First-principles data

According to HSE03, the (11-20) surface of La2PtSe (space group R-3m) (12.4 Å film) (remark: doubtful: it includes the strain energy of another functional's geometry) has a surface energy of 0.88 J/m2.

At the DFT (PBEsol) level, monoclinic HgZnSSe (space group Pm, No. 6) shows an energy of formation of -0.44 eV/atom.

At the hybrid DFT (HSE06) level, neutral antisite I on the Cl sublattice in monoclinic Rb4AuI2Cl (space group P2/m, No. 10) (32-site supercell) shows a mean outward shift of the defect site's first shell of neighbours of 0.185 Å and a largest shift of a host atom of 0.196 Å.

At the DFT (r2SCAN) level, a neutral Si vacancy (site 2 of 9) in SnSi3 (space group Pm) (24-atom cell, Si-rich) shows a defect formation energy of 1.00 eV.

At the hybrid DFT (HSE06) level, the (110) surface of Mn2As2O7 (space group C2/m) (10.4 Å film) (remark: not the ground state) shows a surface energy of 0.40 J/m2.

According to DFT (PBEsol), a Hf dopant on a Ti site in orthorhombic Ti2MoGe6 (space group C222, No. 21) (site fraction 1/8) has a substitution energy of 0.12 eV.

At the DFT (PBEsol) level, rhombohedral Pb2In3GaO8 (space group R-3m, No. 166) shows a mean electron mass of 0.75 m_e.

At the DFT (r2SCAN) level, Rb2MgHF3 (space group Immm) shows an energy of formation of -2.59 eV/atom.

According to DFT (LDA), a neutral N interstitial in Au6Zn8Sn (space group R-3) (30-atom cell) has a density of states within about 0.4 eV of the Fermi level of 0.262 states/eV per atom.

At the r2SCAN+D3(BJ) level, tetragonal CuInSn (space group P4/nmm, No. 129) shows a computed band gap of 0.00 eV.

According to DFT (r2SCAN), neutral antisite Pd on the Ni sublattice in monoclinic Pd3NiGe4 (space group Pm, No. 6) (32-site supercell) has a density of states within about 0.4 eV of the Fermi level of 0.279 states/eV per atom.

According to r2SCAN+D3(BJ), a neutral Sc vacancy (site 2 of 4) in YScN2 (space group R3m) (48-atom cell) (remark: doubtful: the moment doesn't fit the electron count, so bands are partly filled on this k-mesh) has a net spin moment of the cell of 2.136 μB and a largest spin moment on one atom of 0.286 μB.